Calculated properties

1. Ta6C5Si (C2/m): GGA-PBE lowest optical phonon at the zone centre (negative if imaginary) 63.80 cm⁻¹
2. Al2NP (R3m): PET-OMat-S (machine-learned potential) lowest optical phonon at the zone centre (negative if imaginary) 156.6 cm⁻¹
3. Ga5P4Sb (I-4m2): SevenNet-0 (machine-learned potential) lowest optical phonon at the zone centre (negative if imaginary) 48.10 cm⁻¹
4. WMoSi4 (C2/m): GGA-PBE lowest optical phonon at the zone centre (negative if imaginary) 154.9 cm⁻¹
5. W2MoCrN4 (Cm): SevenNet-l3i5 (machine-learned potential) lowest optical phonon at the zone centre (negative if imaginary) 69.72 cm⁻¹
6. HfZrP2Cl2 (Pm): PBE+D3(BJ) lowest optical phonon at the zone centre (negative if imaginary) 91.04 cm⁻¹
7. PdNiGe (Pmn21): MACE-MPA-0 (machine-learned potential) lowest optical phonon at the zone centre (negative if imaginary) 62.59 cm⁻¹
8. NaLaGa8 (C2/m): PET-OMAD-S (machine-learned potential) lowest optical phonon at the zone centre (negative if imaginary) 52.25 cm⁻¹